Computed values

crystal, space group, functional, remark, formation energy from the elements [eV/atom]
Sb2B3N3P2, R3m, MS0, doubtful: it includes the strain energy of another functional's geometry, 0.21
Al5Co3Mn3Ge, Cmm2, r²SCAN, -, -0.38
MoTiS3Se, R3m, rVV10, -, -1.03
half-Heusler PbNiTi, -, HSE06, -, -0.30
Nb8Cd, I4/mmm, HSE06, -, 0.06
Ti4V2C3N3, P3m1, r²SCAN, -, -0.89
Pd4ZnO8, R-3m, WC, doubtful: it includes the strain energy of another functional's geometry, -0.54
BSiAsN4, R3, PBEsol, -, -0.48